DFT results

Formula; Case; Functional; Normal component of the Cl kinetic energy after 10.17 fs [eV]; Normal component of the Cl kinetic energy after 22.26 fs [eV]; Normal component of the Cl kinetic energy after 36.47 fs [eV]; Normal component of the Cl kinetic energy after 50.37 fs [eV]; Normal component of the Cl kinetic energy after 70.02 fs [eV]; Normal component of the Cl kinetic energy after 92.87 fs [eV]
(110)-oriented aluminum with 4.4 × 10¹⁴ chlorine atoms/cm² added to its bare surface; recoil ejection of Cl from the surface, single recoil event of 4.973 eV, outermost Cl knocked outward at 0° to the surface normal, 1 Cl-Al bond to the substrate, 0.90 nm² supercell at 0 K; r2SCAN molecular dynamics; 4.17; 3.06; 2.17; 1.61; 1.13; 0.85